Calculated properties

Q: What does GGA-PBEsol give for Ruddlesden-Popper dibarium stannate?
A: The hole eff. mass (directional harmonic avg.) is 1.700 m₀.

Q: What does PBEsol+D3(BJ) give for SrF2 (Fm-3m) (on the lattice of HgF2) (remark: doubtful)?
A: The hole eff. mass (directional harmonic avg.) is 2.872 m₀.

Task: estimate the r²SCAN result for wurtzite ZnO (P63mc).
Answer: hole eff. mass (directional harmonic avg.) 0.568 m₀
In experiments on it, the hole mass is 0.59 m_e (overall value).

Task: estimate the GGA-PBEsol result for Sr4SeS3 (Pm-3m, No. 221).
Answer: hole eff. mass (directional harmonic avg.) 0.461 m₀, G_Hill 33.08 GPa, isotropic Young's modulus in the Voigt–Reuss–Hill (VRH) scheme 81.60 GPa, highest Γ-point phonon frequency of the simulation cell 200.1 1/cm, mixing enthalpy with respect to Fm-3m SrS and Fm-3m SrSe 11.06 meV per atom and Poisson's ratio from the Hill-averaged bulk and shear moduli 0.233